DFT results

1. m-ZrO₂, chlorine dopant on an oxygen site adjacent to a calcium dopant on a zirconium site, charge 0, spin 1/2, on the O site with 3 Zr at a mean 2.09 Å, about C1 symmetry, nucleus: Zr with 7 O at 2.06 to 2.24 Å, 2.22 Å from the atom with the most spin: r2SCAN on HSE06 geometries (remark: this charge is never the stable one; the isotropic part lacks core polarization; in a test radical the isotropic part was over 25% off the all-electron value) axial ⁹¹Zr hyperfine coupling b (A∥ = a + 2b) -0.90 MHz